With rVV10, we obtain for SnZrMoSe₆ (space group R3) a min. optical phonon freq. at Γ (imag. as negative) of 42.05 cm^-1.
Calculations on Sn₂HfS₂Se₄ (space group P3m1) with SCAN+rVV10 yield an electron effective mass of 0.42 mₑ.
With PET-OMat-S (machine-learned potential), we obtain for SnCdAsSb (space group R3m) (uniaxial strain ∥ [0001]: +1.5%) (remark: without LO-TO splitting) an ω_max(Γ) of 205 cm^-1.
With DFT-HSE06, we obtain for MoCr₃W₂ (space group Amm2) a calculated band gap of 0.00 eV.
Calculations on HfZrCO (space group R3m) with DFT-PBEsol (remark: without LO-TO splitting) yield an ω_max(Γ) of 670 cm^-1.
With MACE-MPA-0 (machine-learned potential), we obtain for MgPdCuSi (space group F-43m) an atomic volume of 14.3 Å^3/atom.
With PET-OMat-S (machine-learned potential), we obtain for CoFeMoSi (space group F4̄3m) a Voigt–Reuss–Hill shear modulus of 59.88 GPa, a VRH Young's modulus of 165.5 GPa, a stiffness matrix element C11 of 278.2 GPa, a stiffness matrix element C12 of 210.5 GPa, a stiffness matrix element C44 of 87.75 GPa and a Poisson's ratio (Hill) of 0.382.
Calculations on ordered SrTe₀.₂₅Se₀.₇₅ (space group R3̄m) with optPBE-vdW yield a min. optical phonon freq. at Γ (imag. as negative) of 55.70 cm^-1.